Compound; Symmetry; Method; net magnetic moment μ [Bohr magnetons per atom]
MgCrAs₂; I-42d; PBE; 0.5
Cs₂MoO₂Cl₄; Imm2; PBE; 0.0
Mg₂CrPt₃; P4/mmm; r²SCAN; 0.0
orthorhombic CaVO3; Pnma; r2SCAN+U; 0.0
Cu2Al2Si; P-3m1; r²SCAN; 0.0
calcium perrhenate; I-4; r²SCAN; 0.0
POI3; Pnma; PBE+D3; 0.0
TlAlTe₂; I-4m2; PBE; 0.0
Co₂GaAl₄; C2/m; r²SCAN; 0.1
Cs₃PbF₅; Pm; r²SCAN; 0.0
Ti₃CuC; Pm-3m; r²SCAN; 0.0
Li2O2; P-6m2; PBE0; 0.0
RaBaPo₂; R-3m; r²SCAN; 0.0
KEuS₂; R-3m; PBE; 1.5
OsSbAs; P2₁/c; r²SCAN; 0.0
Li5EuPbSn; P4/mmm; r²SCAN; 0.0